When a Ga atom (bonded to 4 O at 1.81 to 1.86 Å) (the lower in coupling of 2 such) in amorphous gallium-zinc oxide (5:1 Ga:Zn) (pristine, quenched model 5) is calculated with r²SCAN (remark: such values missed their lab check; a learned potential made the glass), the ⁷¹Ga C_Q is -10.9 MHz and the η (EFG) is 0.80.

We ran r²SCAN+rVV10 on the band of the antisymmetric deformation of CH3 bonded to O (2 modes per cell) at the reacting site before the step OMe* + H* → MeOH (earlier: MeOH dissociates at a bond to H) on bare Ru(0001) (1.0 nm² cell) (remark: not checked against measurements) and found that its IR band intensity per simulation cell (electric field along the surface normal) is 0.0 km/mol.

When Zr(NEtMe)4 adsorbed on bare GaN(10-10) (adsorbed as the whole molecule, 0.55 per square nanometre) is calculated with ωB97M-V//r²SCAN+rVV10 (remark: not checked against measurements; partly dissociated, with a bond stretched by over 18%), the adsorbate binding energy E$_{b}$ (more negative = stronger binding) is -5.02 eV.

We ran transition-state theory with Eckart tunneling on CCSD(T)//ωB97X-D3(BJ) on the gas-phase protolysis Si(CH3)2(N(CH3)2)(OH) + H2O → Si(CH3)(N(CH3)2)(OH)2 + CH4 (remark: the same calculation in ωB97M-V missed its lab check on rates) and found that its log10 of the bimolecular rate constant in cm³/(molecule·s) at 100 °C (high-pressure limit) is -40.2, its log10 of the bimolecular rate constant in cm³/(molecule·s) at 200 °C (high-pressure limit) is -35.0, its log10 of the bimolecular rate constant in cm³/(molecule·s) at 300 °C (high-pressure limit) is -31.4 and its log10 of the bimolecular rate constant in cm³/(molecule·s) at 400 °C (high-pressure limit) is -28.9.